Crystal	Space group	Case	Functional	Remark	Energy relative to the R3m structure [meV/atom]
2H-SiC	P63mc	started as wurtzite	SevenNet-l3i5 (machine-learned potential)	-	0.99
CdZnS2	P-4m2	-	DFT-r2SCAN	doubtful: it includes the strain energy of another functional's geometry	-14.84
cubic PbTiO3	Pm-3m	-	DFT-r2SCAN	doubtful: it includes the strain energy of another functional's geometry	12.76
Pb2SSe	R-3m	-	SCAN	doubtful: it includes the strain energy of another functional's geometry	-241.6
tungstenite (tungsten(IV) sulfide)	P63/mmc	-	PET-OMat-S (machine-learned potential)	doubtful: it includes the strain energy of another functional's geometry	-3.02
4H-zinc monosulfide	-	-	SevenNet-l3i5 (machine-learned potential)	-	0.90
zinc-blende SiSn	-	-	DFT-PBEsol	-	-2.20
bismuth monophosphide (BiP)	P63mc	-	LDA (VWN)	doubtful: it includes the strain energy of another functional's geometry	193.7
BiAs	P63/mmc	-	PET-MAD-S 1.6 (machine-learned potential)	-	132.2
rhombohedral GST-124	-	-	PET-OMAD-S (machine-learned potential)	doubtful: it includes the strain energy of another functional's geometry	88.63
Zn2SeTe	P-4m2	-	DFT-PBEsol	doubtful: it includes the strain energy of another functional's geometry	-4.83
orthorhombic germanium(II) selenide	-	-	r²SCAN+rVV10	doubtful: it includes the strain energy of another functional's geometry	-15.96
tetragonal barium metatitanate	-	-	MACE-MPA-0 (machine-learned potential)	-	3.65
boron nitride (BN)	Fmm2	-	DFT-PBE	doubtful: it includes the strain energy of another functional's geometry	-0.18
MgCdTe2	P-4m2	-	r²SCAN+rVV10	-	0.56
CdZnO2	P3m1	-	DFT (LDA)	doubtful: it includes the strain energy of another functional's geometry	-5.87